Computed values

ZrO2 in the tetragonal P42/nmc structure with Y replacing 3.12% of the cations and H replacing 1.56% of the anions, σ = 0, single SQS configuration, Zr31YO63H | LDA (remark: not checked against measurements) | min(apc, bpc, cpc): 5.037 angstrom | pseudocubic lattice parameter bpc, with apc ≤ bpc ≤ cpc: 5.037 angstrom | max(apc, bpc, cpc): 5.112 angstrom